First-principles data

In-Ga-O in the amorphous phase (In:Ga at. ratio 2:1), O atom (bonded to 2 In and 1 Ga; 3.76 Å from the defect) at interstitial H (charge -1; as H on metal; nearest metals Ga at 1.6 Å, In at 2.3 Å, In at 2.9 Å, In at 3.5 Å and In at 3.6 Å) | r2SCAN meta-GGA (remark: such values missed their lab check; a learned potential made the glass; usually not the lowest form at this charge; includes a lasting rearrangement of the glass) | C_Q(¹⁷O): 5.64 MHz | asymmetry parameter of the nuclear quadrupole interaction: 0.45